Relaxed structures from a DFT study of the gas-phase ligand exchange VCl4 + AlI3 → VCl3I + AlClI2

They can include metastable forms and fragments. Learned potentials proposed many of the starting structures.

The products' complex (1 Al, 4 Cl, 3 I and 1 V atoms, doublet), relaxed in ωB97X-D3(BJ):
9
pbc="F F F"
V 0.897 -1.045 0.558
Cl 1.519 -2.717 -0.582
Cl -1.079 -0.899 -1.009
Cl 2.651 -0.875 1.796
Cl 1.073 1.196 0.021
Al -1.001 1.288 -0.895
I -0.676 -1.456 2.393
I -2.525 2.159 0.803
I -0.858 2.351 -3.084

An intermediate (1 Al, 4 Cl, 3 I and 1 V atoms, doublet), relaxed in ωB97X-D3(BJ):
9
pbc="F F F"
V -0.834 0.904 -0.899
Cl 0.11 0.174 -2.629
Cl -2.96 1.037 -0.838
Cl 0.576 1.077 0.923
Cl -0.533 3.019 -1.251
Al 0.971 -1.147 1.212
I 0.921 -1.623 3.603
I -1.186 -1.74 0.01
I 2.935 -1.701 -0.132
